Simulation summary

## rock-salt MgS (space group Fm-3m), (001) surface, 15.5 Å film
MACE-MPA-0 (machine-learned potential) results
surface energy γ: 0.38 J m⁻²

## PtPdSi2 (space group Pmc21), (0 1 0)-oriented surface, thickness t = 12.2 Å
revPBE results
remark: doubtful: it includes the strain energy of another functional's geometry
surface energy γ: 1.75 J m⁻²

## PdNiSi2 (space group P21), (001) surface, 4.6 Å film
GGA-PBEsol results
surface energy γ: 0.90 J m⁻²

## ZrTi2N3 (space group I4/mmm), (1 1 0)-oriented surface, thickness t = 8.7 Å
MACE-MPA-0 (machine-learned potential) results
surface energy γ: 1.26 J m⁻²

## L12 Fe3Ni (space group Pm-3m), (1 1 1)-oriented surface, thickness t = 6.1 Å
MACE-MPA-0 (machine-learned potential) results
surface energy γ: 2.10 J m⁻²

## alpha-Bi2Pd (space group C2/m), (010) surface, 4.3 Å film
r²SCAN results
remark: doubtful: it includes the strain energy of another functional's geometry
surface energy γ: 0.62 J m⁻²

## ScPO4 (space group I-4), (100) surface, 14.3 Å film
GGA-PBEsol results
remark: doubtful: it includes the strain energy of another functional's geometry
surface energy γ: 0.88 J m⁻²

## In3PAs2 (space group I-4m2), (1 0 0)-oriented surface, thickness t = 8.5 Å
r²SCAN results
surface energy γ: 0.61 J m⁻²

## ordered Ga0.75Al0.25N (space group Cm), (0 1 0)-oriented surface, thickness t = 8.0 Å
SevenNet-l3i5+D3(BJ) (machine-learned potential) results
surface energy γ: 2.17 J m⁻²

## ordered Sc0.5Ga0.5N (space group P3m1), (11-20)-oriented surface, thickness t = 6.7 Å
PET-MAD-S 1.6 (machine-learned potential) results
surface energy γ: 1.50 J m⁻²

## Ti4NbRu5 (space group P4/m), (1 0 1)-oriented surface, thickness t = 5.6 Å
r2SCAN+rVV10 results
remark: doubtful: it includes the strain energy of another functional's geometry
surface energy γ: 3.26 J m⁻²

## orthorhombic NiGe (space group Pnma), (100) surface, 8.1 Å film
SevenNet-0 (machine-learned potential) results
surface energy γ: 1.38 J m⁻²